LDA run on tetragonal (P42/nmc) ZrO2 with Gd on 12.5% of the cation sites and compensating vacancies on 3.12% of the O sites, clamped to the polar phase's (001) plane at 0% biaxial strain, in its own lowest orientation, one quasi-random Zr28Gd4O62 cell (remark: the same calculation in r2SCAN+rVV10 missed its lab check; a more distorted form of the stress-free polar phase is lower; the tetragonal cell is distorted, and is tetragonal only on average) finished: energy relative to the polar Pca21 film = -43.3 meV per formula unit
DD-RSH-CAM run on InAl3P4 (space group P-43m), Ag on In's site, an ordered alloy finished: emission width at 300 K (electron capture at charge -1) = 0.26 eV
r²SCAN+rVV10 run on one F atom on freestanding h-BN monolayer with a 4-atom nanopore (one N and its 3 nearest neighbours missing), at the saddle point for passage through the sheet (remark: bonds of the sheet break open) finished: harmonic wavenumber of the guest with the sheet held still (highest mode) = 842 cm-1, harmonic wavenumber of the guest with the sheet held still (2nd highest mode) = 481 cm-1
r²SCAN+rVV10 run on hydroxylated α-cristobalite SiO₂(101) (single silanols, 4.9 OH/nm²), reaction O-H* + SiCl4 + NH3 → O-SiCl3* + NH3·HCl (first ligand exchange), cell area 1.63 nm² finished: zero-point correction to the activation barrier (from the adsorbed state) = -0.04 eV, zero-point correction to the transition-state energy (relative to the separated reactants) = 0.05 eV, zero-point correction to the co-adsorption energy of both molecules before reaction = 0.10 eV
r²SCAN+rVV10 run on Ge(100)-(2×1):H, one H per surface dimer atom, reaction Ge-H* + Zr(NMe2)4 → Ge-NMe2* + ZrH(NMe2)3 (ligand's swap with surface hydrogen), 1.28 nm² supercell finished: length of the new Ge-N bond in the product = 1.86 Å
ωB97X-D3(BJ) run on the reactant complex of the gas-phase ligand exchange Ta((CH3)3CN)(N(CH3)2)3 + AlH(CH3)2 → TaH((CH3)3CN)(N(CH3)2)2 + Al(N(CH3)2)(CH3)2, singlet finished: Al-N distance (bond that the reaction forms) = 3.78 Å, Al-N Mayer bond order (bond that the reaction forms) = 0.00
CCSD(T)//ωB97X-D3(BJ) run on addition reaction WO₂Cl₂ + H₂S → WO(OH)(SH)Cl₂ in the gas phase (remark: not checked against measurements; its basis overbinds saddles with such heavy atoms, so the barrier is probably too low) finished: activation enthalpy at 298 K (from separated reactants, singlet path) = 72.1 kJ/mol
DD-PBE0 on HSE06 geometries run on diamond cubic Si, pair made of substitutional sulfur and substitutional bismuth, charge 0, spin 1/2, about Cs symmetry, nucleus: S with 3 Si at 2.30 to 2.33 Å, part of the defect, 2.33 Å from the atom with the most spin (remark: probably depends on the cell's size) finished: quadrupole coupling eQVzz/h of ³³S = 25.7 MHz, net spin on the atom (in its Voronoi cell) = 0.036 electrons
rev-vdW-DF2//r²SCAN+rVV10 run on 4H polytype SiC(112̄0), adsorbed H coverage 7.5 nm⁻² on the initially clean surface, reaction H(g) → H(surface), 1.07 nm² supercell (remark: r2SCAN+rVV10 missed its lab check on metals) finished: mean reaction energy (from zero up to this coverage) = -3.64 eV
RPBE on rescaled r²SCAN geometries run on cubic Mo (space group #229), (100) cleavage through a layer of substitutional Te on Mo sites, Te coverage 2.52 atoms nm⁻² or 1 per 4 primitive 1×1 cells, no net cell charge, cleavage through a 1.58 Å interlayer gap (remark: the same calculation in r2SCAN missed its lab check; may be of another magnetic state) finished: change in the relaxed work of separation per Te atom (its segregation energy from the crystal to the new surface, negative if it embrittles) = -3.43 eV, relative change in the relaxed work of separation (from the pure crystal's) = -22.9 %
RPBE ΔSCF on r²SCAN+rVV10 geometries run on bare (100)-oriented copper surface, Ge atom (in GeH3; bonded to 3 H, and to 4 Cu of the surface) of reacted GeH4 (split into GeH3 (on Cu) and H (on Cu)), θ = 0.99 nm⁻² (remark: not checked against measurements; a 3p hole stands in for the 3d one; other products may be lower) finished: core-level Ge 3d5/2 binding-energy shift (relative to Ge bonded to 4 H in gaseous GeH4, after adding the adsorbate-free surface's work function) = -2.79 eV
PBEsol on r²SCAN geometries run on Ge on W's site in amorphous W4N, mean over sites (remark: not checked against measurements; a learned potential made the glass; sites were chosen for an easy hop of the host's atom) finished: binding energy to a neighbouring W vacancy (positive if they attract) = 0.25 eV, barrier to hop into a neighbouring W vacancy = 0.36 eV, activation energy of the vacancy hop relative to W's own (barrier difference less binding) = -0.63 eV